First-principles data

the reaction CH3CO* → CH3C* + O* on Al-terminated NiAl(100) by harmonic transition-state theory on r²SCAN+rVV10//rev-vdW-DF2 (remark: the same calculation in rev-vdW-DF2 missed its lab check on barriers) → base-10 logarithm of the forward reaction rate constant in s⁻¹ at 200 °C 9.6, base-10 logarithm of the forward reaction rate constant in s⁻¹ at 300 °C 10.2, base-10 logarithm of the forward reaction rate constant in s⁻¹ at 400 °C 10.7, log10(k_rev/s⁻¹) at 300 °C, per site at unit coverages 2.4
reaction Rh(cod)(Cp)* → Rh(cyclo[CH2CH2CHCHCH2CHCHCH])(Cp)* + H* on Rh(211) precovered with 7.9 NH per nm², 1.78 nm² cell, cod: 1,5-cyclooctadiene by harmonic transition-state theory on RPBE//rev-vdW-DF2 (remark: may be too fast, as any rise to the separated fragments isn't counted; the reactant is unbound in this method, so this means little) → base-10 logarithm of the forward reaction rate constant in s⁻¹ at 200 °C -3.0, base-10 logarithm of the forward reaction rate constant in s⁻¹ at 300 °C -0.2, base-10 logarithm of the forward reaction rate constant in s⁻¹ at 400 °C 1.7
reaction CuCl* + H* → Cu* + HCl* on Al/Cu-terminated θ-CuAl2(101) by harmonic transition-state theory on RPBE//rev-vdW-DF2 (remark: the saddle is only one stage's, and another may be higher; DFT didn't follow the whole path) → log₁₀(k1/s⁻¹), forward step, per site with θ = 1 for each adsorbed reactant, T = 200 °C -1.7, log₁₀(k1/s⁻¹), forward step, per site with θ = 1 for each adsorbed reactant, T = 300 °C 1.0, log₁₀(k1/s⁻¹), forward step, per site with θ = 1 for each adsorbed reactant, T = 400 °C 2.9, log10(k_rev/s⁻¹) at 300 °C, per site at unit coverages 10.5
the reaction NiCp(NO)* → Ni(cyclo[CCHCHCHCH])(NO)* + H* on Ni-terminated δ-Ni2Si(100) (axes b < a < c) precovered with 4.8 I per nm², 1.05 nm² cell by harmonic transition-state theory on rev-vdW-DF2 (remark: this method missed its lab check on clean surfaces' barriers; may be too fast, as any rise to the separated fragments isn't counted) → base-10 logarithm of the forward reaction rate constant in s⁻¹ at 200 °C 0.0, base-10 logarithm of the forward reaction rate constant in s⁻¹ at 300 °C 2.3, base-10 logarithm of the forward reaction rate constant in s⁻¹ at 400 °C 3.9, log10 of the reactive sticking coefficient at 300 °C, neglecting site blocking by the layer -3.2